crystal	symmetry	system	method	remark	result
tetragonal LaFeGa5	P4/mmm	-	DFT (r2SCAN)	not the ground state; doubtful	lowest optical phonon frequency at Γ (imaginary shown as negative) 30.35 cm^-1
tetragonal Ga2S2Te	I41md	uniaxial [100] strain of -1.5%	HSE03	-	theoretical direct gap E_g,dir 2.881 eV